Computed values

| compound | symmetry | method | result | experimental value |
|---|---|---|---|---|
| ZrV2O5 | Pmc21, No. 26 | r²SCAN+U | magnetic moment per atom 0.00 μB per atom | - |
| YAlO3 | Cmcm | r2SCAN meta-GGA | formation enthalpy -3.51 eV atom⁻¹ | YAlO3 (perovskite, Pnma): formation enthalpy = -1813.4 kJ/mol (298 K) |